W<sub>3</sub>MoSe<sub>8</sub> [Imm2, No. 44], -1.5% uniaxial strain along [001]
functional: rVV10
hole mass (harmonic mean over directions): 0.964 m_e
energy relative to the unstrained cell: 2.509 meV/atom
uniaxial stress, positive in tension: -2.529 GPa

HfZrO<sub>4</sub> [P4/mmm, No. 123], at 4 GPa
functional: DFT-PBE
remark: doubtful
hole mass (harmonic mean over directions): 0.714 m_e

NbTaCSi [R3m, No. 160]
functional: vdW-DF
remark: doubtful: it includes the strain energy of another functional's geometry
energy of formation: -0.38 eV/atom

TlAsGe<sub>2</sub>N<sub>4</sub> [I-4, No. 82], at 8 GPa
functional: DFT (LDA)
density of states within about 0.2 eV of the Fermi level: 0.497 states/eV per atom